Simulation summary

We ran MACE-MPA-0 (machine-learned potential) on Ag substituting for Au in AuTlS2 [P4/mbm] (1 in 8) and found that its ΔE_sub is 0.6 eV. When a Pt-on-In substitution (Pt(In)) (6-fold site) in In₃Se₄ [#166] (1 out of 12) is calculated with TM (remark: doubtful: it includes the strain energy of another functional's geometry), the ΔE_sub is 0.7 eV. We ran r2SCAN meta-GGA on a Pd-on-Pt substitution (Pd(Pt)) in LiBa₂PtO₆ [#225] (1 out of 4) (remark: doubtful: two programs disagree under PBEsol) and found that its ΔE_sub is 1.8 eV. When a Cu-on-Mn substitution (Cu(Mn)) in Mn₂Co₄AlGe [#166] (1 out of 8) is calculated with SevenNet-0 (machine-learned potential), the ΔE_sub is 0.9 eV. We ran r²SCAN+SOC on a Ge-on-In substitution (Ge(In)) (site 1 of 2) in In₃Te₄ [#166] (1 out of 12) (remark: doubtful: it includes the strain energy of another functional's geometry) and found that its ΔE_sub is 0.9 eV. We ran r2SCAN meta-GGA on Mg substituting for Na (site 1 of 2) in Na2Te2O7 [Imma] (1 in 8) and found that its ΔE_sub is -1.4 eV. We ran DFT (PBEsol) on Ga substituting for Zn in ZnTa2N4 [I41/amd] (1 in 4) and found that its ΔE_sub is -0.7 eV. When a Cr-on-Ti substitution (Cr(Ti)) (6-fold site) in Ti₄Cu₂O [#227] (1 out of 16) is calculated with r²SCAN+rVV10, the ΔE_sub is 1.3 eV. When Ge substituting for Al (next to 3 Ag, 5 Al and 5 Cu) in AgCu2Al5 [Cm] (1 in 15) is calculated with BEEF-vdW (remark: doubtful: it includes the strain energy of another functional's geometry), the ΔE_sub is 0.6 eV. We ran r2SCAN meta-GGA on a Fe-on-S substitution (Fe(S)) in GaS (gallium(II) sulfide) [#166] (1 out of 26) (remark: doubtful: it includes the strain energy of another functional's geometry) and found that its ΔE_sub is 4.6 eV. We ran SOGGA on Se substituting for As (next to 1 Al and 3 Ga) in InGaAlAs3 [P3m1] (1 in 12) and found that its ΔE_sub is 0.1 eV. We ran r²SCAN+D3(BJ) on a Cu-on-Zn substitution (Cu(Zn)) in ZnAl₂Se₃Te [#1] (1 out of 5) (remark: doubtful: it includes the strain energy of another functional's geometry) and found that its ΔE_sub is 1.7 eV. We ran SOGGA on O substituting for N (site 3 of 3) in Hf5NbN6 [P-6m2] (1 in 24) (remark: doubtful: it includes the strain energy of another functional's geometry) and found that its ΔE_sub is -0.8 eV. When Ge substituting for Bi in YSc2CBi [P2/m] (1 in 6) is calculated with DFT (PBEsol), the ΔE_sub is -0.3 eV. We ran r2SCAN meta-GGA on C substituting for N (next to 3 Hf and 3 Mo) in HfZrMoN3 [P63mc] (1 in 24) and found that its ΔE_sub is 0.6 eV. We ran MACE-MPA-0 (machine-learned potential) on a Cu-on-Cd substitution (Cu(Cd)) in Pb₂CdSnSe₄ [#10] (1 out of 4) and found that its ΔE_sub is 1.0 eV.